Computed values

At the DFT-r2SCAN level, GaIrNiTa (I-4m2) shows a field gradient Vzz (Ta) of 1.29 ×10²¹ V/m², a quadrupole coupling size (Ta) of 99.1 MHz and a highest NQR line (Ta) of 21.2 MHz.
According to DFT-r2SCAN, La2AuGe3 (Imm2) has a field gradient Vzz (Au) of 19.3 ×10²¹ V/m², a field gradient's asymmetry (Au) of 0.16, a quadrupole coupling size (Au) of 255 MHz and a highest NQR line (Au) of 128 MHz.
According to r2SCAN+rVV10, C13H8AuN3S2 (C2) has a field gradient Vzz (Au) of 22.9 ×10²¹ V/m², a field gradient's asymmetry (Au) of 0.65, a quadrupole coupling size (Au) of 303 MHz and a highest NQR line (Au) of 162 MHz.
At the DFT-r2SCAN level, AuAg2Zr (I-4m2) shows a field gradient Vzz (Au) of -10.2 ×10²¹ V/m² and a field gradient's asymmetry (Au) of 0.00.
At the DFT-r2SCAN level, Pt2IrLa8C (P2/m) shows a field gradient Vzz (Ir) of 6.69 ×10²¹ V/m², a field gradient's asymmetry (Ir) of 0.88, a quadrupole coupling size (Ir) of 132 MHz, a highest NQR line (Ir) of 74.0 MHz, a field gradient Vzz (Pt) of -25.5 ×10²¹ V/m² and a field gradient's asymmetry (Pt) of 0.47.
At the DFT-r2SCAN level, Cd2HgO2Cl2 (C2/m) shows a field gradient Vzz (Hg) of -67.7 ×10²¹ V/m², a field gradient's asymmetry (Hg) of 0.15, a quadrupole coupling size (Hg) of 634 MHz and a highest NQR line (Hg) of 318 MHz.
At the r2SCAN+rVV10 level, K2CuAuI6 (I4/mmm) shows a field gradient Vzz (Au) of 7.91 ×10²¹ V/m², a field gradient's asymmetry (Au) of 0.00, a quadrupole coupling size (Au) of 105 MHz and a highest NQR line (Au) of 52.3 MHz.
According to DFT-r2SCAN, AuAgLa (P-6m2) has a field gradient Vzz (Au) of 29.8 ×10²¹ V/m², a field gradient's asymmetry (Au) of 0.00, a quadrupole coupling size (Au) of 394 MHz and a highest NQR line (Au) of 197 MHz.
According to DFT-r2SCAN, ZnPtPd3 (C2/c) has a field gradient Vzz (Pt) of -4.58 ×10²¹ V/m² and a field gradient's asymmetry (Pt) of 0.34.
According to DFT-r2SCAN, Au2CdO4 (I41/a) has a field gradient Vzz (Au) of 10.8 ×10²¹ V/m², a field gradient's asymmetry (Au) of 0.89, a quadrupole coupling size (Au) of 143 MHz and a highest NQR line (Au) of 80.6 MHz.
According to DFT-r2SCAN, InPt4Sr (F-43m) has a field gradient Vzz (Pt) of -26.3 ×10²¹ V/m² and a field gradient's asymmetry (Pt) of 0.00.
According to DFT-r2SCAN, PdIrMo2 (Pmm2) has a field gradient Vzz (Ir) of 3.96 ×10²¹ V/m², a field gradient's asymmetry (Ir) of 0.26, a quadrupole coupling size (Ir) of 78.1 MHz, a highest NQR line (Ir) of 39.5 MHz and a field gradient's asymmetry (Pd) of 0.06.
At the DFT-r2SCAN level, Ru4RhPt4 (I4/mmm) shows a field gradient Vzz (Rh) of 0.48 ×10²¹ V/m².
At the DFT-r2SCAN level, Zn2PtCa2 (C2/m) shows a field gradient Vzz (Pt) of -12.5 ×10²¹ V/m² and a field gradient's asymmetry (Pt) of 0.29.
At the DFT-r2SCAN level, IrRb3F6 (C2/m) shows a field gradient Vzz (Ir) of 1.51 ×10²¹ V/m², a field gradient's asymmetry (Ir) of 0.42, a quadrupole coupling size (Ir) of 29.8 MHz and a highest NQR line (Ir) of 15.3 MHz.
At the DFT-r2SCAN level, hcp osmium shows a field gradient Vzz (Os) of -6.21 ×10²¹ V/m², a field gradient's asymmetry (Os) of 0.00, a quadrupole coupling size (Os) of 129 MHz and a highest NQR line (Os) of 64.6 MHz.
According to DFT-r2SCAN, Nb2RhAu (P4/mmm) has a field gradient Vzz (Au) of -8.17 ×10²¹ V/m², a field gradient's asymmetry (Au) of 0.00, a quadrupole coupling size (Au) of 108 MHz and a highest NQR line (Au) of 54.0 MHz.
At the DFT-r2SCAN level, CaIrB2O6 (R-3) shows a field gradient Vzz (Ir) of 39.8 ×10²¹ V/m² and a field gradient's asymmetry (Ir) of 0.13.
At the DFT-r2SCAN level, LaIrPdGa2 (P4/nmm) shows a field gradient Vzz (Ir) of -8.02 ×10²¹ V/m² and a field gradient's asymmetry (Ir) of 0.00.
At the DFT-r2SCAN level, Zn4AuAg (C2/m) shows a field gradient Vzz (Au) of -9.16 ×10²¹ V/m², a field gradient's asymmetry (Au) of 0.28, a quadrupole coupling size (Au) of 121 MHz and a highest NQR line (Au) of 61.4 MHz.
According to DFT-r2SCAN, IrCr2B2 (Pnnm) has a field gradient Vzz (Ir) of 14.9 ×10²¹ V/m², a field gradient's asymmetry (Ir) of 0.39, a quadrupole coupling size (Ir) of 293 MHz and a highest NQR line (Ir) of 150 MHz.
According to DFT-r2SCAN, AuPdV (C2/c) has a field gradient Vzz (Au) of -3.36 ×10²¹ V/m², a field gradient's asymmetry (Au) of 0.47, a quadrupole coupling size (Au) of 44.4 MHz and a highest NQR line (Au) of 23.0 MHz.
According to r2SCAN+rVV10, AuLaBaTeS2 (Cmcm) has a field gradient Vzz (La) of -5.83 ×10²¹ V/m².
At the DFT-r2SCAN level, Pt2W (Cmcm) shows a field gradient Vzz (Pt) of -1.08 ×10²¹ V/m² and a field gradient's asymmetry (Pt) of 0.18.